Simulation summary

Q: What does MS2 give for substitutional C on the Ge site (site 4 of 4) in Ge$_2$Si$_5$ [#44] (substitution level 1/8) (remark: doubtful: it includes the strain energy of another functional's geometry)?
A: The ΔE$_{sub}$ is 1.38 eV.

Q: What does LDA give for substitutional Hf on the Nb site (14-fold site) in Mo$_4$Nb$_2$Ti [#8] (substitution level 1/8) (remark: doubtful: it includes the strain energy of another functional's geometry)?
A: The ΔE$_{sub}$ is 0.25 eV.

Q: What does SevenNet-0 (machine-learned potential) give for substitutional Te on the As site in Hg$_2$AsI [#160] (substitution level 1/7)?
A: The ΔE$_{sub}$ is -0.43 eV.

Q: What does PBE give for N substituting for O in RhO2 [P42/mnm] (1 in 16)?
A: The ΔE$_{sub}$ is 2.31 eV.

Task: estimate the PBE result for Ga substituting for Zn in B2 MnZn [Pm-3m] (1 in 16).
Answer: ΔE$_{sub}$ -0.15 eV

Q: What does MACE-MPA-0 (machine-learned potential) give for substitutional Ag on the Cd site in ordered Cd$_{0.125}$Zn$_{0.875}$S [#156] (substitution level 1/4)?
A: The ΔE$_{sub}$ is 1.36 eV.

Q: What does MACE-MPA-0 (machine-learned potential) give for substitutional Si on the Al site (next to 10 Al and 3 Co) in Al$_5$Co$_2$ [#194] (substitution level 1/20)?
A: The ΔE$_{sub}$ is 0.34 eV.

Task: estimate the r²SCAN+D3(BJ)-ATM result for substitutional Sn on the In site (site 1 of 2) in 3R-InSe (substitution level 1/14).
Answer: ΔE$_{sub}$ 1.55 eV

Q: What does PBE give for substitutional Ga on the Ti site in TiZrBa$_2$O$_6$ [#38] (substitution level 1/4)?
A: The ΔE$_{sub}$ is 5.98 eV.

Q: What does PET-MAD-S 1.6 (machine-learned potential) give for substitutional C on the N site in Al$_2$NP [#166] (substitution level 1/7)?
A: The ΔE$_{sub}$ is 1.24 eV.

Q: What does r2SCAN give for Pd substituting for Cu in Be8Cu2MgCd [P-4m2] (1 in 8) (remark: doubtful: it includes the strain energy of another functional's geometry)?
A: The ΔE$_{sub}$ is -1.76 eV.

Task: estimate the rSCAN result for substitutional Au on the Cd site in pseudocubic In$_2$CdSe$_4$ (substitution level 1/4) (remark: doubtful: it includes the strain energy of another functional's geometry).
Answer: ΔE$_{sub}$ 2.41 eV

Task: estimate the PET-OMAD-S (machine-learned potential) result for substitutional B on the C site (site 2 of 2) in Si$_4$C$_3$Ge [#115] (substitution level 1/12).
Answer: ΔE$_{sub}$ 0.32 eV

Q: What does r2SCAN give for substitutional Ga on the Sn site (site 2 of 3) in Sn$_3$HfO$_8$ [#47] (substitution level 1/6)?
A: The ΔE$_{sub}$ is 1.98 eV.

Task: estimate the AM05 result for Cd substituting for Pb in Ga4PbSi [R3m] (1 in 4) (remark: doubtful: it includes the strain energy of another functional's geometry).
Answer: ΔE$_{sub}$ -0.12 eV

Q: What does r2SCAN give for Pt substituting for Pd in PdPb2 [I4/mcm] (1 in 8) (remark: doubtful: it includes the strain energy of another functional's geometry)?
A: The ΔE$_{sub}$ is 0.11 eV.